First-principles data

HSE run on Rb2Pb2Ge2O7 [P-3m1] finished: theoretical band gap = 4.3 eV
HSE run on ordered InBr0.6Cl0.4 [C2/m, #12] finished: theoretical band gap = 1.5 eV